Compound; Space group; Method; max. atomic spin moment ms [μB]
FeCr2Te4; C2/m; HSE06; 3.337